DFT results

Compound  Symmetry  Method  Plasma frequency [eV]  Square root of the mean-square Fermi velocity [×10⁵ m/s]  Product of resistivity and mean free path [×10⁻¹⁶ Ω m²]  Minimum plasma energy ħω_p [eV]  Largest principal plasma frequency [eV]  Product of bulk resistivity and mean free path (ρ0λ) along the optimal axis [×10⁻¹⁶ Ω m²]
LaAu2Al  R-3m  r2SCAN  5.34  5.98  11.6  3.52  6.05  9.22
InAl5  No. 12  r2SCAN  10.44  13.9  6.62  10.30  10.63  6.48
Mo2Rh3Pt3  No. 187  r2SCAN  3.56  2.39  11.2  3.24  3.71  11.0
La5ZnGa4  No. 123  r2SCAN  3.25  3.72  21.9  2.98  3.37  19.7